| formula | symmetry | method | calculated band gap [eV] |
|---|---|---|---|
| PtPdSe3S | P2_1 | HSEsol | 1.03 |